{"formula": "In(OH)₂(H₂O)-AsH₂ cluster model of InAs at the fourth transition state of its aqueous In-As bond cleavage by HF₂⁻", "case": "3 further explicit waters, etchant at 1 mol/L, a path on which the metal first binds the new group; at this point: In-As breaks", "xc": "B3LYP-D4/C-PCM", "remark": "the vibrations don't confirm a saddle", "distance between the central In and the leaving As [Å]": 3.259, "magnitude of the imaginary frequency ν‡ [1/cm]": 22}